Calculated properties

optB86b-vdW predicts that Na2PtI6 (space group R-3, rhombohedral) (remark: doubtful: it includes the strain energy of another functional's geometry) has a formation energy from the elements of -0.98 eV per atom.
DFT-LDA gives Pb5Se4Te (space group R3m, rhombohedral) a formation energy from the elements of -0.25 eV per atom.
HSE06 hybrid DFT predicts that MgZnTe2 (space group P-4m2, tetragonal) has a formation energy from the elements of -0.82 eV per atom.
OFR2 gives CuHf2As3 (space group P-4m2, tetragonal) a formation energy from the elements of -0.72 eV per atom.
DFT-LDA predicts that HfSnTiSe6 (space group Cm, monoclinic) (remark: doubtful: it includes the strain energy of another functional's geometry) has a formation energy from the elements of -0.87 eV per atom.
GGA-PBEsol gives BaTa2O6 (space group P-31m, trigonal) a formation energy from the elements of -3.09 eV per atom.
HSE06 hybrid DFT predicts that PdNiSn (space group P4/nmm) has a formation energy from the elements of -0.44 eV per atom.
GGA-PBEsol gives CuAgCdSiSe2Te2 (space group P1) a formation energy from the elements of -0.22 eV per atom.